[r2SCAN+rVV10] rhombohedral AgScSeS in R3m: average volume per atom = 22.0 Å³/atom
[r2SCAN+rVV10] rhombohedral Sr4CoO6 in R-3c: enthalpy of formation = -2.57 eV/atom
[DFT (r2SCAN)] rhombohedral Hf4AuC2N in R-3m, (0001) facet: surface energy σ = 1.80 J/m²
[r2SCAN+rVV10] monoclinic Na3GdI6 in P21/c: G = 8 GPa, tensile modulus = 21 GPa